Calculated properties

Crystal	Symmetry	System	Method	Remark	Result
Mo5Cr4	I4/mmm	W substituting for Mo (14-fold site), 6.67% W	r²SCAN-L	-	density of states N(E) averaged over approximately EF ± 0.4 eV 0.772 states/eV per atom
SnGe₁₁	Pmm2	neutral antisite Sn on the Ge sublattice (SnGe) (site 5 of 7), 24-atom supercell	BLYP	-	density of states N(E) averaged over approximately EF ± 0.4 eV 0.046 states/eV per atom
Co3Zn	P-6m2	-	DFT (r2SCAN)	-	density of states N(E) averaged over approximately EF ± 0.4 eV 0.731 states/eV per atom; spin polarization P close to the Fermi level -61.53 %; maximum site-projected spin moment 1.928 Bohr magnetons
6R-TaSe2	R3m	Na substituting for Ta (site 1 of 2), 1 in 8	r²SCAN+rVV10	doubtful: the cells may differ in a second way, such as a distortion that only some of them made, so their differences needn't come from the stated change	density of states N(E) averaged over approximately EF ± 0.4 eV 0.468 states/eV per atom
LaNiGe	P4/nmm	neutral native La interstitial (Laᵢ), 24-atom supercell	vdW-DF-C09	-	density of states N(E) averaged over approximately EF ± 0.4 eV 0.749 states/eV per atom
ZrPtPd₂	P4/mmm	Na on the Zr site (NaZr), 1 out of 8	hybrid DFT (HSE06)	doubtful: the average over energy may be far from the value at the Fermi level itself, and can even change the other way	density of states N(E) averaged over approximately EF ± 0.4 eV 0.216 states/eV per atom
Ag2In3Bi	Fmm2	neutral Bi-on-In antisite (next to 4 Ag, 3 Bi and 8 In), 36-atom cell	DFT (r2SCAN)	-	density of states N(E) averaged over approximately EF ± 0.4 eV 0.399 states/eV per atom
Ni₉Ge₂As	P4/mmm	-	HSEsol	doubtful: the average over energy may be far from the value at the Fermi level itself, and can even change the other way	density of states N(E) averaged over approximately EF ± 0.4 eV 0.302 states/eV per atom